Computed values

At the SCAN+rVV10 level, PbMo3O8 in Immm (remark: doubtful: it includes the strain energy of another functional's geometry) shows an energy of mixing from PbO2 and MoO2 in the P42/mnm structure of -46.58 meV/atom.
At the LDA level, a 2D form of ZrTeS4 in P2/m (1 layer) shows an ionization potential of 6.17 eV.
At the HSE06 level, the (110) facet of Al4CoIr5 in P4/mmm (4.2 Å film) (remark: doubtful: it includes the strain energy of another functional's geometry) shows a surface energy of 2.57 J/m².
At the SCAN+rVV10 level, a neutral oxygen interstitial (O_i) in TiSiO4 in P-421m (48-atom cell, from the pure elements) (remark: doubtful: it includes the strain energy of another functional's geometry) shows a formation energy of 2.32 eV.
According to PBEsol, a nickel dopant on a rhodium site (NiRh) in RhSi2 in C2/m (1 in 12) has a lattice constant a of 5.565 Å, a lattice constant b of 10.99 Å, a lattice constant c of 5.566 Å, a mean distance from the doped site to its 9 nearest neighbours of 2.427 Å and a change in volume per atom of -0.941 %.
According to PBEsol, the (001) surface of IrPdSi2 in P21/m (12.1 Å film) has a work function of 4.69 eV.
At the LDA level, the (010) facet of Hg3STe2 in Imm2 (13.4 Å film) (remark: doubtful: it includes the strain energy of another functional's geometry) shows a surface energy of 0.26 J/m².
At the r2SCAN level, a (100) thin film of MnYSiN (about 7 Å thick (on the ordered crystal's own axes), with Ni for the outermost Mn) (remark: doubtful) shows a work function of 3.33 eV.
At the PBEsol level, ZnCd3STeSe2 in Amm2 shows a transverse speed of sound in a polycrystal of 1.720 km/s and an elastic Debye temperature of 191.5 K.
According to PBEsol, the (100) facet of SnPd2Sc2 in P4/mbm (11.2 Å film) has a work function of 3.43 eV.
At the HSE06 level, a silver dopant on a mercury site (AgHg) in HgSrAs2O7 in P-1 (1 in 4) shows a computed gap between filled and empty levels of 2.168 eV, a net spin moment of the cell of 1 μB and a largest spin moment on one atom of 0.562 μB.
At the PBEsol level, a (001) thin film of Ni4SrP2 (about 9 Å thick (on the ordered crystal's own axes), with Zr for the outermost Sr) shows a mean distance to the nearest neighbour of 2.316 Å, a height between the outermost atoms of 7.043 Å and a distance from a replaced site to the nearest atom of the rest of the film of 2.641 Å.
According to PBEsol, the (110) facet of Pd3CrTi4 in P4/mmm (10.3 Å film) has a mean distance to the nearest neighbour of 2.601 Å, a distance between the film's outermost nuclei of 8.610 Å and a shortest distance between two atoms of 2.468 Å.
At the r2SCAN level, a neutral copper-on-scandium antisite (CuSc) (14-fold site) in CuRh3Sc4 in P4/mmm (32-atom cell) shows a mean outward shift of the defect site's first shell of neighbours of -0.078 Å and a largest shift of a host atom of 0.244 Å.
According to MS1, the (010) facet of InAgSTe in Cc (13.0 Å film) has an electron affinity of 4.33 eV.
At the r2SCAN+D3(BJ) level, a 2D form of TiP2S6 in R3 (1 layer) shows an ionization potential of 6.66 eV.
According to HSE06, a tantalum dopant on a scandium site (TaSc) (site 2 of 3) in Zn4Sc3La in P4/mmm (1 in 12) (remark: doubtful: it includes the strain energy of another functional's geometry) has a substitution energy of 2.08 eV.
According to rev-vdW-DF2, a (101) thin film of ZnAg4Ca5 (about 7 Å thick ({510} on the underlying cubic axes), with Cu for the outermost Ag) has a density of states within about 0.2 eV of the Fermi level of 0.604 states/eV per atom.
According to HSE06, the (110) facet of VRb2F2Cl4 in C2/m (5.6 Å film) has an ionization potential of 7.59 eV.
At the PBEsol level, Ag substituting for Pt in FePt2Ni9 in P4/mmm (1 in 8) shows a density of states within about 0.4 eV of the Fermi level of 1.246 states/eV per atom, a spin polarisation near the Fermi level of -50.20 %, a net spin moment of the cell of 36.69 μB and a largest spin moment on one atom of 2.871 μB.
According to PBEsol, a silicon dopant on an indium site (SiIn) (next to 3 P and 1 Sb) in Al4In2P3Sb3 in P3m1 (1 in 8) (remark: doubtful: the moment doesn't fit the electron count, so bands are partly filled on this k-mesh) has a net spin moment of the cell of 0.523 μB and a largest spin moment on one atom of 0.061 μB.
At the HSE06 level, the (010) facet of MnTlCl3 in Pnma (5.6 Å film) shows a mean distance to the nearest neighbour of 2.496 Å, a distance between the film's outermost nuclei of 6.330 Å and a shortest distance between two atoms of 2.295 Å.
At the SevenNet-0 (machine-learned potential) level, the (110) facet of Ni3Ti5 in P4/mmm (10.5 Å film) shows a surface energy of 1.61 J/m².
At the PBEsol level, neutral hydrogen in an interstitial position (H_i) in Cu2SrGeS4 in P3221 (24-atom cell, from the pure elements) (remark: doubtful) shows a formation energy of 0.98 eV.
At the HSE06 level, a neutral scandium-on-zinc antisite (ScZn) (site 2 of 3) in Zn5Sc6Si in Cmmm (36-atom cell, from the pure elements) (remark: doubtful: it includes the strain energy of another functional's geometry) shows a formation energy of 1.69 eV.
At the PBEsol level, a potassium dopant on a lanthanum site (KLa) (next to 4 Cu, 10 Ge and 1 Pt) in CuPtLa2Ge4 in C2 (1 in 8) shows a density of states within about 0.4 eV of the Fermi level of 0.362 states/eV per atom.
According to HSE06, Hf substituting for Bi in Y2BiO2 in I4/mmm (1 in 5) has a density of states within about 0.4 eV of the Fermi level of 0.060 states/eV per atom.
At the PBEsol level, AlCo8Nb2Ti in Fmm2 (remark: doubtful: the average over energy may be far from the value at the Fermi level itself, and can even change the other way) shows a density of states within about 0.4 eV of the Fermi level of 0.909 states/eV per atom.
At the PET-OMat-S (machine-learned potential) level, Fe2Sc3Mg in P4/mmm shows a volume of 18.1 Å³ per atom.
According to rev-vdW-DF2, Cu2YSi2 in Fmmm has a computed band gap of 0.00 eV.
At the PBEsol level, the (101) facet of Mg3Sr4 in I4/mmm (8.1 Å film) shows a density of states within about 0.2 eV of the Fermi level of 1.031 states/eV per atom.
According to PBEsol, the (11-20) facet of MoNbTi in P3m1 (11.2 Å film) has a density of states within about 0.2 eV of the Fermi level of 1.201 states/eV per atom.